{"compound": "RbCuCl3 (rubidium copper chloride)", "space_group": "Pbcn", "method": "HSE06", "computed electronic band gap [eV]": 2.8}
{"compound": "Ag2Mg2SeO6", "space_group": "C2/m", "method": "r²SCAN", "hole effective mass at 5° from [10−1] [m_0]": 1.1, "m_h* (∥ b) [m_0]": 1.9, "hole effective mass at 15° from [101] [m_0]": 8.0}
{"compound": "Al2GeO4(OH)2", "space_group": "C2/c", "method": "r2SCAN shifted to the HSE06 gap", "direct absorption onset at α = 1 μm⁻¹ [eV]": 6.44, "computed energy difference ΔE (absorption onset minus band gap) [eV]": 0.14, "direct absorption onset at α = 10 μm⁻¹ [eV]": 7.04, "α at 589 nm (direct transitions only) [per μm]": 0.00, "η_max of an ideal 0.5 μm thick solar cell (direct transitions only) [%]": 0.0}
{"compound": "Y2ScTe (yttrium scandium telluride)", "space_group": "Amm2", "method": "r2SCAN+rVV10", "computed electronic band gap [eV]": 0.0}
{"compound": "Zr4IrN2", "space_group": "Cmcm", "method": "r²SCAN", "electron occupation of the 4d subshell per zirconium atom": 2.7, "normalized first moment of the occupied Zr 4d projected density of states about E_F [eV]": -2.84, "electron occupation of the 5d subshell per iridium atom": 7.9, "normalized first moment of the occupied Ir 5d projected density of states about E_F [eV]": -3.32, "electron occupation of the 2p subshell per nitrogen atom": 4.1, "normalized first moment of the occupied N 2p projected density of states about E_F [eV]": -4.81}
{"compound": "Li2TlCrBr6 (lithium thallium chromium bromide)", "space_group": "R3", "method": "r2SCAN+U+rVV10", "ab-plane hole mass [m_0]": 2.4, "hole effective mass along the c axis [m_0]": 8.3}
{"compound": "UCrB4 (uranium chromium boride)", "space_group": "Pbam", "method": "r²SCAN", "computed band gap including spin-orbit coupling [eV]": 0.00}
{"compound": "Pd2AgZn3 intermetallic", "space_group": "P4/mmm", "method": "r²SCAN", "density of electronic states at ε_F [per eV per atom]": 0.29}
{"compound": "MgIn2S4", "space_group": "P4122", "method": "r²SCAN", "distance between the nearest indium and sulfur atoms [Å]": 2.48, "distance between the nearest magnesium and sulfur atoms [Å]": 2.57}
{"compound": "Ag2PdRuF8", "space_group": "P-1", "method": "r²SCAN", "modulus of rigidity [GPa]": 10.2, "Young's modulus of elasticity [GPa]": 28.1, "Poisson's coefficient ν": 0.37, "mass per unit volume [g/cm3]": 5.48, "K [GPa]": 32.4, "Ranganathan–Ostoja-Starzewski anisotropy index": 8.4}
{"compound": "VMoRh intermetallic", "space_group": "P4/nmm", "method": "r²SCAN", "modulus of rigidity [GPa]": 89.5, "Young's modulus of elasticity [GPa]": 238, "Poisson's coefficient ν": 0.33, "mass per unit volume [g/cm3]": 9.64, "K [GPa]": 235, "Ranganathan–Ostoja-Starzewski anisotropy index": 0.15}
{"compound": "GeN2Br2", "space_group": "C2/m", "method": "r2SCAN+rVV10", "volume per atom [Å3/atom]": 26}
{"compound": "Rb2InAt6O18", "space_group": "R-3", "method": "r²SCAN", "μ_0M_s [T]": 0.027, "Fermi-level spin polarization [%]": -71}
{"compound": "SrTiSiO5", "space_group": "C2/c", "method": "r²SCAN", "m* of holes at 9° from the normal to (100) [m_0]": 1.6, "hole effective mass m_h* at 9° from [001] [m_0]": 3.7, "m_h* (∥ b) [m_0]": 6.5}
{"compound": "AgCrZrS4 (silver chromium zirconium sulfide)", "space_group": "Cm", "method": "r²SCAN", "C46 [GPa]": -11.6}
{"compound": "IrCuZn intermetallic", "space_group": "C2/m", "method": "r²SCAN", "R(450 nm) [%]": 57, "R(550 nm) [%]": 56, "R(633 nm) [%]": 57, "R(650 nm) [%]": 57}